Calculated properties

formula, system, method, remark, "segregation energy of the most favorable segregation site, with respect to an interstitial site in bulk CoSi₂ (negative for binding) [eV]"
interstitial O at the Si-terminated CoSi₂(111) ∥ Ta-terminated WC-prototype TaN(0001) coincidence interface, "0.86 nm² of interface per solute atom, surface cell ratio 7:12, relative rotation 10.9°, residual TaN strain -2.2% / -2.2%", PBEsol, "not checked against measurements; an idealized interface, with no sites tried inside the TaN", -1.64